Calculated properties

With r²SCAN+D3(BJ), we obtain for As substituting for Se in KNaSe (F-43m) (1 in 8) a net spin magnetisation per cell of 1 Bohr magnetons and a max. atomic spin moment ms of 0.552 Bohr magnetons.

With GGA-PBE, we obtain for LiSnTeSe (#160) an average DOS within approximately ±0.4 eV of the Fermi level of 0.347 states/eV per atom.